DFT results

Cs2TaCl6 (space group Fm-3m), (331) surface, ending in 2 Cl over CsCl, from the bulk band edges by r2SCAN+rVV10 -> conduction band minimum below the vacuum level 3.89 eV
Fe₃Si₄(201̄) surface (space group C2/m), top layer Si, then Si and Fe by r2SCAN -> WF 4.82 eV
mitscherlichite (K₂CuCl₄·2H₂O), (110) surface plane, top layer half a layer of K, then Cl, from the bulk band edges by HSE06 -> ionisation energy 6.65 eV
Cu₂Ga₂Se₃S (space group C2), substitutional silicon impurity at the gallium site, in the growth limit that most favours this defect by r2SCAN with HSE06 band edges -> E_form (EF at midgap) 0.72 eV
monoclinic ZrO2 (space group P21/c), N on O's site next to interstitial F by HSE06 (remark: N_O–F_i(+4) can rearrange into a lower defect; the host may rearrange around N_O–F_i(+4); N_O–F_i can rearrange into a lower defect) -> metastable (+4/+5) thermodynamic transition level above the valence band edge 0.33 eV, metastable (+4/+5) thermodynamic transition level below the conduction band edge 4.88 eV
Cu₂MgSiTeSe₃ (space group Cm), substitutional nitrogen impurity at the tellurium site by HSE06 -> (−1/0) thermodynamic transition level above the valence band edge 0.08 eV, (−1/0) thermodynamic transition level below the conduction band edge 1.70 eV
InCrO₄F(001) surface (space group C2/m), top layer O, then Cr by r2SCAN -> outward displacement of the outermost O atoms relative to the slab centre 0.10 angstrom
KNaPrNbO5 (space group P4/nmm), (100) surface, ending in 2 O over KNaPrNbO by r2SCAN (remark: 4f levels left out) -> lowest empty surface level below the bottom of the conduction band 0.36 eV, direction-averaged surface stress (tensile positive) -0.5 N/m
ZrNiCu (space group Cmcm), neutral vacant nickel site, Ni-rich by r2SCAN -> formation energy of the unrelaxed defect 1.88 eV, total moment difference (final − initial) 0.0 μ_B
4H-tin disulfide (space group P6₃mc), substitutional nitrogen impurity at the sulfur site, 2b site at fractional coordinates 1/3, 2/3, 0.38, optimal growth conditions for forming this defect by r2SCAN+rVV10 with HSE06 band edges -> E_form (EF at midgap) 3.20 eV
3C-silicon carbide (space group F4̄3m), tantalum interstitial migration, q=+4, unpaired electrons: 1 by HSE06 -> migration barrier for 3D percolation 2.45 eV
LaMg₃Bi₃ (space group R3̄), vacant magnesium site, in the growth limit that most favours this defect by r2SCAN+rVV10 with HSE06 band edges -> energy of formation for net charge 0 with the electron chemical potential at the VBM 1.91 eV, energy of formation for net charge -1 with the electron chemical potential at the VBM 1.93 eV, energy of formation for net charge -2 with the electron chemical potential at the VBM 1.97 eV